Calculated properties

| Crystal | System | Method | Remark | Result |
|---|---|---|---|---|
| F_O in amorphous Ga-Zn oxide (Ga:Zn = 1:1) | at an O site originally bonded to Ga at 1.85 Å, Ga at 1.89 Å, Zn at 2.12 Å, Zn at 2.25 Å, Fermi level at the conduction band minimum, against ½F2 and ½O2 | HSE06 (relaxed in HSE06) | a learned potential made the glass; not checked against measurements; one site in one model | formation energy of the defect in the +1 charge state -0.04 eV; formation energy of the defect in the -1 charge state 0.35 eV |
| acac adsorbed on Al-terminated RuAl(100) precovered with 7.4 Al per nm² | 1.61 nm² cell, acac: acetylacetonate | rev-vdW-DF2 | this method missed its lab check on clean surfaces | formation energy w.r.t. CH4(g) + H2O(g) + H2(g) 2.45 eV |